Simulation summary

With r2SCAN meta-GGA, we obtain for Y4GeTeS2 (P2/m) an Y 4d contribution to N(EF) in states per eV per Y atom of 0.51, a Ge 4s contribution to N(EF) in states per eV per Ge atom of 0.003, a Ge 4p contribution to N(EF) in states per eV per Ge atom of 0.13, a Te 5s contribution to N(EF) in states per eV per Te atom of 0.002, a Te 5p contribution to N(EF) in states per eV per Te atom of 0.076 and a S 3p contribution to N(EF) in states per eV per S atom of 0.054.
With r2SCAN meta-GGA, we obtain for monoclinic Ga3Ni2Sc2 (C2/m, monoclinic) a Sc 3d contribution to N(EF) in states per eV per Sc atom of 1.08, a Ni 3d contribution to N(EF) in states per eV per Ni atom of 0.57, a Ga 4s contribution to N(EF) in states per eV per Ga atom of 0.036 and a Ga 4p contribution to N(EF) in states per eV per Ga atom of 0.42.
With r2SCAN meta-GGA, we obtain for LaFe2B6 (Immm) a La 5d contribution to N(EF) in states per eV per La atom of 0.17, a La 4f contribution to N(EF) in states per eV per La atom of 0.094, a Fe 3d contribution to N(EF) in states per eV per Fe atom of 0.75 and a B 2p contribution to N(EF) in states per eV per B atom of 0.12.
With r2SCAN meta-GGA, we obtain for Y3Ga2Si2 (C2/m) an Y 4d contribution to N(EF) in states per eV per Y atom of 0.76, a Ga 4s contribution to N(EF) in states per eV per Ga atom of 0.027, a Ga 4p contribution to N(EF) in states per eV per Ga atom of 0.16 and a Si 3p contribution to N(EF) in states per eV per Si atom of 0.21.